DFT results

Task: estimate the RPBE + harmonic transition-state theory on rescaled r²SCAN geometries and vibrations result for H migration by the interstitial mechanism in RhSi in Pnma (no tunneling, in the fastest direction, nearly isotropic) (remark: not checked against measurements).
Answer: log₁₀ D (D in m²/s) at 100 °C -11.4, log₁₀ D (D in m²/s) at 400 °C -9.0, log₁₀ D (D in m²/s) at 800 °C -8.0, diffusion E$_a$ (local Arrhenius slope, 400 °C) 0.38 eV and log10 of the diffusion pre-exponential factor D$_0$ (m²/s) at 400 °C -6.1

Q: What does r²SCAN + harmonic transition-state theory give for $\mathrm{C_{i}}$ diffusion in Al$_3$Ni$_2$ in P$\bar{3}$m1 (highest-D direction, (001) in-plane) (remark: not checked against measurements)?
A: The log₁₀ D (D in m²/s) at 100 °C is -13.4, the log₁₀ D (D in m²/s) at 400 °C is -10.3, the log₁₀ D (D in m²/s) at 800 °C is -8.8, the diffusion E$_a$ (local Arrhenius slope, 400 °C) is 0.52 eV and the log10 of the diffusion pre-exponential factor D$_0$ (m²/s) at 400 °C is -6.4.

Task: estimate the RPBE + harmonic transition-state theory result for $\mathrm{N_{i}}$ diffusion in cobalt metal (Co) in Fm$\bar{3}$m (ferromagnetic state) (remark: this method missed its lab check on diffusivities).
Answer: log₁₀ D (D in m²/s) at 100 °C -25.9, log₁₀ D (D in m²/s) at 400 °C -17.1, log₁₀ D (D in m²/s) at 800 °C -13.1, diffusion E$_a$ (local Arrhenius slope, 400 °C) 1.46 eV and log10 of the diffusion pre-exponential factor D$_0$ (m²/s) at 400 °C -6.2

Task: estimate the RPBE + harmonic transition-state theory on rescaled r²SCAN geometries and vibrations result for $\mathrm{N_{i}}$ diffusion in vanadium metal (V) in Im$\bar{3}$m (remark: the same calculation in r2SCAN missed its lab check on diffusivities; run without spin, though r2SCAN would give the crystal moments).
Answer: log₁₀ D (D in m²/s) at 100 °C -25.4, log₁₀ D (D in m²/s) at 400 °C -17.0, log₁₀ D (D in m²/s) at 800 °C -13.2, diffusion E$_a$ (local Arrhenius slope, 400 °C) 1.39 eV and log10 of the diffusion pre-exponential factor D$_0$ (m²/s) at 400 °C -6.6

Q: What does PBEsol + harmonic transition-state theory on rescaled r²SCAN geometries and vibrations give for $\mathrm{O_{i}}$ diffusion in platinum (Pt) in Fm$\bar{3}$m (remark: the same calculation in r2SCAN missed its lab check on diffusivities; run without spin, though r2SCAN would give the crystal moments; most of the impurity would be trapped at vacancies, so a measured diffusivity would be lower)?
A: The log₁₀ D (D in m²/s) at 100 °C is -27.2, the log₁₀ D (D in m²/s) at 400 °C is -17.7, the log₁₀ D (D in m²/s) at 800 °C is -13.3, the diffusion E$_a$ (local Arrhenius slope, 400 °C) is 1.58 eV and the log10 of the diffusion pre-exponential factor D$_0$ (m²/s) at 400 °C is -5.9.

Q: What does r²SCAN + harmonic transition-state theory give for $\mathrm{H_{i}}$ diffusion in zirconium(III) nitride (ZrN) in Fm$\bar{3}$m (tunneling neglected) (remark: not checked against measurements)?
A: The log₁₀ D (D in m²/s) at 100 °C is -24.1, the log₁₀ D (D in m²/s) at 400 °C is -15.8, the log₁₀ D (D in m²/s) at 800 °C is -12.0, the diffusion E$_a$ (local Arrhenius slope, 400 °C) is 1.38 eV and the log10 of the diffusion pre-exponential factor D$_0$ (m²/s) at 400 °C is -5.5.

Task: estimate the RPBE + harmonic transition-state theory on rescaled r²SCAN geometries and vibrations result for $\mathrm{H_{i}}$ diffusion in divanadium nitride (V$_2$N) in P$\bar{3}$1m ([001] direction, where diffusion is slowest, tunnelling not included) (remark: not checked against measurements; reaching this path from the most stable site may cost more).
Answer: log₁₀ D (D in m²/s) at 100 °C -23.0, log₁₀ D (D in m²/s) at 400 °C -15.3, log₁₀ D (D in m²/s) at 800 °C -11.8, diffusion E$_a$ (local Arrhenius slope, 400 °C) 1.26 eV and log10 of the diffusion pre-exponential factor D$_0$ (m²/s) at 400 °C -5.9

Q: What does PBEsol + harmonic transition-state theory on rescaled r²SCAN geometries and vibrations give for an excess fluorine atom in a-TiSi (without quantum tunnelling, averaged across cells) (remark: not checked against measurements; a site's energy may be too low, if the glass itself settled; a most stable site has a host atom moved to another place, and a lower one may have been missed; a saddle's energy may be too low, if the glass itself settled; for H in metallic glasses such barriers are mostly above the measured ones; a learned potential made the glass; may be off by several orders of magnitude)?
A: The log₁₀(D/m² s⁻¹) at 25 °C is -37.3, the log₁₀(D/m² s⁻¹) at 100 °C is -31.1 and the log₁₀(D/m² s⁻¹) at 400 °C is -20.1.

Q: What does RPBE + harmonic transition-state theory on rescaled r²SCAN geometries and vibrations give for an excess nitrogen atom in a-W$_2$N (without quantum tunnelling, averaged across cells) (remark: not checked against measurements; the glass itself settled at a site, which makes this unsure; the glass itself settled at a saddle, which makes this unsure; leaves out a cell with no converged saddle; exchange with the host's own atoms wasn't searched, and may be easier; for H in metallic glasses such barriers are mostly above the measured ones; a learned potential made the glass; may be off by several orders of magnitude)?
A: The log₁₀(D/m² s⁻¹) at 25 °C is -47.1, the log₁₀(D/m² s⁻¹) at 100 °C is -39.0 and the log₁₀(D/m² s⁻¹) at 400 °C is -24.5.

Task: estimate the PBEsol + harmonic transition-state theory on rescaled r²SCAN geometries and vibrations result for $\mathrm{C_{i}}$ diffusion in nickel monoaluminide (NiAl) in Pm$\bar{3}$m (remark: not checked against measurements).
Answer: log₁₀ D (D in m²/s) at 100 °C -11.7, log₁₀ D (D in m²/s) at 400 °C -9.5, log₁₀ D (D in m²/s) at 800 °C -8.4, diffusion E$_a$ (local Arrhenius slope, 400 °C) 0.37 eV and log10 of the diffusion pre-exponential factor D$_0$ (m²/s) at 400 °C -6.7

Task: estimate the r²SCAN + harmonic transition-state theory result for N migration by the interstitial mechanism in Pd in Fm-3m (remark: this method missed its lab check on diffusivities; run without spin, though r2SCAN would give the crystal moments).
Answer: log₁₀ D (D in m²/s) at 100 °C -19.7, log₁₀ D (D in m²/s) at 400 °C -13.9, log₁₀ D (D in m²/s) at 800 °C -11.2, diffusion E$_a$ (local Arrhenius slope, 400 °C) 0.97 eV and log10 of the diffusion pre-exponential factor D$_0$ (m²/s) at 400 °C -6.6

Q: What does r²SCAN+rVV10 + harmonic transition-state theory on rescaled r²SCAN geometries and vibrations give for $\mathrm{H_{i}}$ diffusion in molybdenum hemicarbide (Mo$_2$C) in Pbcn (without tunneling correction, fastest diffusion direction [001]) (remark: not checked against measurements)?
A: The log₁₀ D (D in m²/s) at 100 °C is -14.8, the log₁₀ D (D in m²/s) at 400 °C is -11.0, the log₁₀ D (D in m²/s) at 800 °C is -9.3, the diffusion E$_a$ (local Arrhenius slope, 400 °C) is 0.62 eV and the log10 of the diffusion pre-exponential factor D$_0$ (m²/s) at 400 °C is -6.3.

Q: What does PBEsol + harmonic transition-state theory on rescaled r²SCAN geometries and vibrations give for H migration by the interstitial mechanism in ScAl in Pm-3m (no tunneling) (remark: not checked against measurements)?
A: The log₁₀ D (D in m²/s) at 100 °C is -10.4, the log₁₀ D (D in m²/s) at 400 °C is -8.4, the log₁₀ D (D in m²/s) at 800 °C is -7.6, the diffusion E$_a$ (local Arrhenius slope, 400 °C) is 0.32 eV and the log10 of the diffusion pre-exponential factor D$_0$ (m²/s) at 400 °C is -6.1.

Q: What does RPBE + harmonic transition-state theory on rescaled r²SCAN geometries and vibrations give for an excess fluorine atom in a-TiN (without quantum tunnelling, averaged across cells) (remark: not checked against measurements; a cell of the glass isn't fully settled; a most stable site has a host atom moved to another place, and a lower one may have been missed; for H in metallic glasses such barriers are mostly above the measured ones; a learned potential made the glass; may be off by several orders of magnitude)?
A: The log₁₀(D/m² s⁻¹) at 25 °C is -54.1, the log₁₀(D/m² s⁻¹) at 100 °C is -44.6 and the log₁₀(D/m² s⁻¹) at 400 °C is -27.8.

Q: What does r²SCAN + harmonic transition-state theory give for $\mathrm{H_{i}}$ diffusion in TiRu in Pm$\bar{3}$m (tunneling neglected) (remark: not checked against measurements)?
A: The log₁₀ D (D in m²/s) at 100 °C is -11.6, the log₁₀ D (D in m²/s) at 400 °C is -9.4, the log₁₀ D (D in m²/s) at 800 °C is -8.4, the diffusion E$_a$ (local Arrhenius slope, 400 °C) is 0.37 eV and the log10 of the diffusion pre-exponential factor D$_0$ (m²/s) at 400 °C is -6.7.

Task: estimate the PBEsol + harmonic transition-state theory on rescaled r²SCAN geometries and vibrations result for C migration by the interstitial mechanism in RuSi in Pm-3m (remark: not checked against measurements; most of the impurity would be trapped at vacancies, so a measured diffusivity would be lower).
Answer: log₁₀ D (D in m²/s) at 100 °C -27.1, log₁₀ D (D in m²/s) at 400 °C -17.8, log₁₀ D (D in m²/s) at 800 °C -13.4, diffusion E$_a$ (local Arrhenius slope, 400 °C) 1.56 eV and log10 of the diffusion pre-exponential factor D$_0$ (m²/s) at 400 °C -6.1

Task: estimate the r²SCAN+rVV10 + harmonic transition-state theory on rescaled r²SCAN geometries and vibrations result for $\mathrm{H_{i}}$ diffusion in titanium trialuminide (TiAl$_3$) in I4/mmm (quantum tunneling not included, direction of highest diffusivity, lying in the (001) plane) (remark: not checked against measurements).
Answer: log₁₀ D (D in m²/s) at 100 °C -12.3, log₁₀ D (D in m²/s) at 400 °C -9.5, log₁₀ D (D in m²/s) at 800 °C -8.3, diffusion E$_a$ (local Arrhenius slope, 400 °C) 0.45 eV and log10 of the diffusion pre-exponential factor D$_0$ (m²/s) at 400 °C -6.1

Q: What does r²SCAN + harmonic transition-state theory give for $\mathrm{B_{i}}$ diffusion in titanium disilicide (TiSi$_2$) in Fddd (a < b < c, along [010], the fastest diffusion direction) (remark: not checked against measurements)?
A: The log₁₀ D (D in m²/s) at 100 °C is -28.7, the log₁₀ D (D in m²/s) at 400 °C is -18.5, the log₁₀ D (D in m²/s) at 800 °C is -13.8, the diffusion E$_a$ (local Arrhenius slope, 400 °C) is 1.70 eV and the log10 of the diffusion pre-exponential factor D$_0$ (m²/s) at 400 °C is -5.8.

Q: What does r²SCAN + harmonic transition-state theory give for $\mathrm{N_{i}}$ diffusion in dipalladium silicide (Pd$_2$Si) in P$\bar{6}$2m (along [001], the fastest diffusion direction) (remark: not checked against measurements; one saddle of the network is mostly a move of host atoms, with an assumed prefactor)?
A: The log₁₀ D (D in m²/s) at 100 °C is -21.5, the log₁₀ D (D in m²/s) at 400 °C is -14.9, the log₁₀ D (D in m²/s) at 800 °C is -11.9, the diffusion E$_a$ (local Arrhenius slope, 400 °C) is 1.08 eV and the log10 of the diffusion pre-exponential factor D$_0$ (m²/s) at 400 °C is -6.8.

Q: What does r²SCAN+rVV10 + harmonic transition-state theory on rescaled r²SCAN geometries and vibrations give for $\mathrm{F_{i}}$ diffusion in AlTiN$_2$ in I4$_1$/amd (at rest F takes a site of N and pushes that atom out, in the slowest direction, within the (001) plane) (remark: not checked against measurements; most of the impurity would be trapped at vacancies, so a measured diffusivity would be lower; reaching this path from the most stable site may cost more)?
A: The log₁₀ D (D in m²/s) at 100 °C is -19.9, the log₁₀ D (D in m²/s) at 400 °C is -14.3, the log₁₀ D (D in m²/s) at 800 °C is -11.7, the diffusion E$_a$ (local Arrhenius slope, 400 °C) is 0.93 eV and the log10 of the diffusion pre-exponential factor D$_0$ (m²/s) at 400 °C is -7.3.

Q: What does r²SCAN + harmonic transition-state theory give for $\mathrm{O_{i}}$ diffusion in titanium monosilicide (TiSi) in Pnma (slowest axis ∥ [001]) (remark: not checked against measurements; most of the impurity would be trapped at vacancies, so a measured diffusivity would be lower)?
A: The log₁₀ D (D in m²/s) at 100 °C is -24.0, the log₁₀ D (D in m²/s) at 400 °C is -16.1, the log₁₀ D (D in m²/s) at 800 °C is -12.5, the diffusion E$_a$ (local Arrhenius slope, 400 °C) is 1.30 eV and the log10 of the diffusion pre-exponential factor D$_0$ (m²/s) at 400 °C is -6.3.

Task: estimate the RPBE + harmonic transition-state theory on rescaled r²SCAN geometries and vibrations result for $\mathrm{O_{i}}$ diffusion in trimolybdenum silicide (Mo$_3$Si) in Pm$\bar{3}$n (remark: not checked against measurements).
Answer: log₁₀ D (D in m²/s) at 100 °C -16.7, log₁₀ D (D in m²/s) at 400 °C -12.2, log₁₀ D (D in m²/s) at 800 °C -10.1, diffusion E$_a$ (local Arrhenius slope, 400 °C) 0.75 eV and log10 of the diffusion pre-exponential factor D$_0$ (m²/s) at 400 °C -6.6

Q: What does RPBE + harmonic transition-state theory on rescaled r²SCAN geometries and vibrations give for $\mathrm{Cl_{i}}$ diffusion in tantalum heminitride (Ta$_2$N) in P$\bar{3}$1m (at rest Cl takes a site of N and pushes that atom out, in the slowest direction, along [001]) (remark: not checked against measurements; the lowest interstitial has a host atom off its site, which may take a high barrier to reach; the small cell strains the saddle, raising its energy; most of the impurity would be trapped at vacancies, so a measured diffusivity would be lower; reaching this path from the most stable site may cost more)?
A: The log₁₀ D (D in m²/s) at 100 °C is -30.5, the log₁₀ D (D in m²/s) at 400 °C is -19.8, the log₁₀ D (D in m²/s) at 800 °C is -14.9, the diffusion E$_a$ (local Arrhenius slope, 400 °C) is 1.77 eV and the log10 of the diffusion pre-exponential factor D$_0$ (m²/s) at 400 °C is -6.5.

Task: estimate the PBEsol + harmonic transition-state theory on rescaled r²SCAN geometries and vibrations result for I migration by the interstitial mechanism in W in Im-3m (remark: not checked against measurements; the small cell strains the interstitial, raising its energy; the small cell strains the saddle, raising its energy; most of the impurity would be trapped at vacancies, so a measured diffusivity would be lower).
Answer: log₁₀ D (D in m²/s) at 100 °C -13.0, log₁₀ D (D in m²/s) at 400 °C -10.5, log₁₀ D (D in m²/s) at 800 °C -9.4, diffusion E$_a$ (local Arrhenius slope, 400 °C) 0.41 eV and log10 of the diffusion pre-exponential factor D$_0$ (m²/s) at 400 °C -7.4

Q: What does r²SCAN + harmonic transition-state theory give for $\mathrm{O_{i}}$ diffusion in pentatitanium trisilicide (Ti$_5$Si$_3$) in P6$_3$/mcm (along [001], the fastest diffusion direction) (remark: not checked against measurements)?
A: The log₁₀ D (D in m²/s) at 100 °C is -41.4, the log₁₀ D (D in m²/s) at 400 °C is -25.8, the log₁₀ D (D in m²/s) at 800 °C is -18.6, the diffusion E$_a$ (local Arrhenius slope, 400 °C) is 2.59 eV and the log10 of the diffusion pre-exponential factor D$_0$ (m²/s) at 400 °C is -6.5.

Q: What does r²SCAN + harmonic transition-state theory give for $\mathrm{H_{i}}$ diffusion in tungsten hemicarbide (W$_2$C) in P$\bar{3}$1m (quantum tunneling not included, direction of highest diffusivity, lying in the (001) plane) (remark: not checked against measurements; most of the impurity would be trapped at vacancies, so a measured diffusivity would be lower; reaching this path from the most stable site may cost more)?
A: The log₁₀ D (D in m²/s) at 100 °C is -12.2, the log₁₀ D (D in m²/s) at 400 °C is -9.8, the log₁₀ D (D in m²/s) at 800 °C is -8.8, the diffusion E$_a$ (local Arrhenius slope, 400 °C) is 0.38 eV and the log10 of the diffusion pre-exponential factor D$_0$ (m²/s) at 400 °C is -7.0.

Q: What does PBEsol + harmonic transition-state theory on rescaled r²SCAN geometries and vibrations give for an excess hydrogen atom in a-Ti$_{42}$Si$_8$N$_{50}$ (without quantum tunnelling, averaged across cells) (remark: not checked against measurements; the glass itself settled at a site, which makes this unsure; for H in metallic glasses such barriers are mostly above the measured ones; a learned potential made the glass; may be off by several orders of magnitude)?
A: The log₁₀(D/m² s⁻¹) at 25 °C is -33.4, the log₁₀(D/m² s⁻¹) at 100 °C is -27.9 and the log₁₀(D/m² s⁻¹) at 400 °C is -18.2.

Task: estimate the r²SCAN + harmonic transition-state theory result for $\mathrm{C_{i}}$ diffusion in platinum dialuminide (PtAl$_2$) in Fm$\bar{3}$m (remark: not checked against measurements; a lower, broken-up form of the interstitial isn't counted).
Answer: log₁₀ D (D in m²/s) at 100 °C -20.4, log₁₀ D (D in m²/s) at 400 °C -14.1, log₁₀ D (D in m²/s) at 800 °C -11.2, diffusion E$_a$ (local Arrhenius slope, 400 °C) 1.04 eV and log10 of the diffusion pre-exponential factor D$_0$ (m²/s) at 400 °C -6.3

Task: estimate the r²SCAN + harmonic transition-state theory result for S migration by the interstitial mechanism in Mo in Im-3m (remark: not checked against measurements; the barrier differs much at the rougher settings that chose the path; most of the impurity would be trapped at vacancies, so a measured diffusivity would be lower).
Answer: log₁₀ D (D in m²/s) at 100 °C -10.9, log₁₀ D (D in m²/s) at 400 °C -9.3, log₁₀ D (D in m²/s) at 800 °C -8.6, diffusion E$_a$ (local Arrhenius slope, 400 °C) 0.26 eV and log10 of the diffusion pre-exponential factor D$_0$ (m²/s) at 400 °C -7.4

Q: What does RPBE + harmonic transition-state theory on rescaled r²SCAN geometries and vibrations give for $\mathrm{F_{i}}$ diffusion in elemental rhodium (Rh) in Fm$\bar{3}$m (remark: not checked against measurements; most of the impurity would be trapped at vacancies, so a measured diffusivity would be lower)?
A: The log₁₀ D (D in m²/s) at 100 °C is -17.5, the log₁₀ D (D in m²/s) at 400 °C is -12.8, the log₁₀ D (D in m²/s) at 800 °C is -10.5, the diffusion E$_a$ (local Arrhenius slope, 400 °C) is 0.80 eV and the log10 of the diffusion pre-exponential factor D$_0$ (m²/s) at 400 °C is -6.8.

Task: estimate the PBEsol + harmonic transition-state theory on rescaled r²SCAN geometries and vibrations result for an excess hydrogen atom in a-Ti$_{60}$Ni$_{40}$ (without quantum tunnelling, averaged across cells) (remark: the same calculation in r2SCAN missed its lab check on diffusion barriers; for H in metallic glasses such barriers are mostly above the measured ones; a learned potential made the glass; may be off by several orders of magnitude).
Answer: log₁₀(D/m² s⁻¹) at 25 °C -16.4, log₁₀(D/m² s⁻¹) at 100 °C -14.4 and log₁₀(D/m² s⁻¹) at 400 °C -10.8

Q: What does PBEsol + harmonic transition-state theory on rescaled r²SCAN geometries and vibrations give for He migration by the interstitial mechanism in TaN in P-6m2 (in the fastest direction, along [001]) (remark: not checked against measurements; most of the impurity would be trapped at vacancies, so a measured diffusivity would be lower)?
A: The log₁₀ D (D in m²/s) at 100 °C is -19.4, the log₁₀ D (D in m²/s) at 400 °C is -13.4, the log₁₀ D (D in m²/s) at 800 °C is -10.6, the diffusion E$_a$ (local Arrhenius slope, 400 °C) is 1.00 eV and the log10 of the diffusion pre-exponential factor D$_0$ (m²/s) at 400 °C is -6.0.